Simulation summary

Formula, Space group, Case, Theory, Remark, Result
ordered Ge0.5Si0.5O2, Pmn21, "(010)-oriented surface, 17.3 Å film", PBE, -, E_vac − E_CBM 5.2 eV
NbSnS2Se2, Pm, -, rev-vdW-DF2, doubtful: it includes the strain energy of another functional's geometry, ΔHf -0.6 eV per atom